r2SCAN+rVV10 run on Ta2NiSe4S2 (C2/m) finished: Fermi-level DOS projected onto Ni 3d orbitals (per eV per Ni atom) = 0.12, Fermi-level DOS projected onto Ta 5d orbitals (per eV per Ta atom) = 0.41, Fermi-level DOS projected onto Se 4p orbitals (per eV per Se atom) = 0.067, Fermi-level DOS projected onto S 3p orbitals (per eV per S atom) = 0.045
r2SCAN+rVV10 run on Ga1 I6 U1 (No. 12) finished: atomic volume = 41.0 Å^3/atom
DFT-r2SCAN run on Al4 Sc1 Y1 (No. 216) finished: Vzz(Y) = 0.00 ×10²¹ V/m², Vzz(Sc) = 0.00 ×10²¹ V/m², Vzz(Al) = 0.87 ×10²¹ V/m², EFG asymmetry parameter η at the Al site = 0.00, magnitude of CQ(Al) = 3.07 MHz, position of the highest-frequency peak in the aluminum NQR spectrum = 0.922 MHz
r2SCAN+U run on Cs2 O12 Re1 U3 (No. 166) finished: electron effective mass in the ab plane = 5.5 mₑ, me* along c = 12 mₑ